Calculated properties

Formula & Case & Method & Remark & Result \\
\hline
solid-state Dy(C$_5$H$_5$)$_2$Cl & chain structure, space group P212121, 4 formula units per primitive cell & PBE0-D4//rev-vdW-DF2 & the same calculation in rev-vdW-DF2 missed its lab check on differences between like compounds; melting and decomposition are ignored; this method overstates metal-organics' vapor pressures, on average over tenfold; a very soft mode may overstate the entropy and pressure & log10 vapour pressure (Pa) at 25 °C -4.8; log10 vapour pressure (Pa) at 175 °C 2.7; log10 vapour pressure (Pa) at 225 °C 4.1; log10 vapour pressure (Pa) at 275 °C 5.3; sublimation temperature at 1 Torr vapor pressure 432 K \\
solid Zn(C14H28N3OS)2 (C14H28N3OS has SMILES CC(C)N(C(=O)N=C([S-])N(C(C)C)C(C)C)C(C)C) & crystalline molecular solid of P21 symmetry, 2 formula units per primitive unit cell & rev-vdW-DF2 & this method missed its lab check on differences between like compounds; melting and decomposition are ignored; this method overstates metal-organics' vapor pressures, on average over tenfold; a very soft mode may overstate the entropy and pressure; this functional's sublimation energies depend on the pseudopotentials & log10 vapour pressure (Pa) at 200 °C 0.2 \\